r2SCAN gives LaCuZrN2 (Pm) a volume per atom of 14 Å³/atom. HSE06 gives Cs4MnFe3O8 (P1) a volume per atom of 20 Å³/atom.